r2SCAN+rVV10 gives Fm-3m Cu(110) on Fm-3m Rb2TeCl6(111), fit 3 a shortest distance across of 2.21 Å and an interface dipole of -0.228 eV.
r2SCAN+rVV10 gives a ScB12 (111) [Fm-3m]/GeS (100) [Pnma] stack, coincidence cell 2 a shortest distance across of 1.95 Å and an interface dipole of 1.17 eV.
r2SCAN+rVV10 predicts that an Al (100) [Fm-3m]/Cu2CdGeSe4 (001) [I-42m] stack has a shortest distance across of 2.52 Å and an interface dipole of -0.0239 eV.
r2SCAN+rVV10 gives a ThN (100) [Fm-3m]/Ca2Sn (001) [Pnma] stack a shortest distance across of 2.52 Å and an interface dipole of -0.182 eV.
r2SCAN+rVV10 gives a Mg2NF (001) [I41/amd]/MgGeAs2 (001) [I-42d] stack a shortest distance across of 2.09 Å.
r2SCAN+rVV10 predicts that a MoO2 (10-1) [P21/c]/MgPdF6 (01-12) [R-3] stack has a shortest distance across of 1.86 Å and an interface dipole of -1.70 eV.
r2SCAN+rVV10 gives a TiSi2 (001) [Cmcm]/AlWO4 (20-1) [C2/m] stack a shortest distance across of 1.69 Å and an interface dipole of -0.422 eV.
r2SCAN+rVV10 gives a MnPt (001) [P4/mmm]/InP (110) [F-43m] stack a shortest distance across of 2.37 Å and an interface dipole of 0.689 eV.
r2SCAN+rVV10 gives an YNi2 (100) [Fd-3m]/CaZnF4 (001) [I41/a] stack a shortest distance across of 2.21 Å and an interface dipole of -0.444 eV.
r2SCAN+rVV10 gives a RuAl (110) [Pm-3m]/KTbS2 (10-14) [R-3m] stack a shortest distance across of 2.39 Å and an interface dipole of 1.59 eV.
r2SCAN+rVV10 gives a NbAu2 (10-10) [P6/mmm]/Al2TiO5 (010) [Cmcm] stack a shortest distance across of 2.05 Å and an interface dipole of -0.798 eV.
r2SCAN+rVV10 gives an Ag (100) [Fm-3m]/K2HgO2 (001) [I4/mmm] stack a shortest distance across of 3.25 Å and an interface dipole of 1.39 eV.
r2SCAN+rVV10 predicts that I41md NbAs(001) on R3m Sb2TeSe2(0001) has a shortest distance across of 2.85 Å.
r2SCAN+rVV10 predicts that Pm-3m ScPt(110) on Pm-3m RbCaF3(100) has a shortest distance across of 2.15 Å and an interface dipole of 2.78 eV.
r2SCAN+rVV10 predicts that a Ta (110) [Im-3m]/BeSiN2 (010) [Pna21] stack has a shortest distance across of 2.32 Å and an interface dipole of 0.966 eV.
r2SCAN+rVV10 gives Fm-3m Ag(110) on I-42d ZnSiAs2(101) a shortest distance across of 2.54 Å and an interface dipole of -0.572 eV.
r2SCAN+rVV10 predicts that Imma BaAg2(011) on C2/m NiPS3(001) has a shortest distance across of 3.14 Å and an interface dipole of -2.47 eV.
r2SCAN+rVV10 predicts that an AlTi4N3 (0001) [P63/mmc]/Si (111) [Fd-3m] stack has a shortest distance across of 2.48 Å and an interface dipole of 0.466 eV.
r2SCAN+rVV10 gives Fm-3m K2S(111) on Fd-3m Si(111) a shortest distance across of 3.24 Å.
r2SCAN+rVV10 predicts that a Nb (110) [Im-3m]/BaTiO3 (010) [Amm2] stack has a shortest distance across of 2.10 Å and an interface dipole of 1.11 eV.
r2SCAN+rVV10 predicts that Im-3m Ta(100) on P21/c HfO2(11-1) has a shortest distance across of 2.14 Å and an interface dipole of 0.293 eV.
r2SCAN+rVV10 predicts that a Pt2Si3 (10-10) [P63/mmc]/InP (110) [F-43m] stack has a shortest distance across of 2.21 Å and an interface dipole of 0.405 eV.
r2SCAN+rVV10 predicts that a Ta (100) [Im-3m]/MgCO3 (10-14) [R-3c] stack has a shortest distance across of 2.23 Å and an interface dipole of 1.00 eV.
r2SCAN+rVV10 gives a PtTe2 (0001) [P-3m1]/AlInAs2 (100) [P-4m2] [zincblende (110)] stack a shortest distance across of 2.73 Å and an interface dipole of -0.130 eV.